Hf3InN2 (space group P63/mmc), Cd substituting for In, 1 in 6 by r²SCAN -> energy of substitution 0.68 eV
Mo1 S3 Ta1 Te1 (space group Pm), N_{S} center (site 1 of 6), sublattice concentration 1/12 by r²SCAN (remark: doubtful: it includes the strain energy of another functional's geometry) -> energy of substitution 1.97 eV
chalcopyrite cadmium silicon diarsenide, Sc_{Cd} center, sublattice concentration 1/8 by GGA-PBEsol -> energy of substitution -0.49 eV
C4 Si1 Ta2 Zr1 (space group P3m1), Y_{Zr} center, sublattice concentration 1/4 by HSE -> energy of substitution 0.72 eV
BaCuSi (space group P213), Y substituting for Ba, 1 in 8 by HSE -> energy of substitution -0.32 eV
N4 O1 Ti8 (space group P-4m2), P_{N} center (site 2 of 3), sublattice concentration 1/8 by GGA-PBEsol -> energy of substitution 3.67 eV
S2 Se6 Ta1 W3 (space group Pm), Sb_{Se} center (site 5 of 6), sublattice concentration 1/12 by r²SCAN+D3(BJ) -> energy of substitution 2.21 eV
Mn2Fe9Co5 (space group P4/mmm), Au substituting for Co (site 3 of 3), 1 in 10 by GGA-PBEsol -> energy of substitution 1.21 eV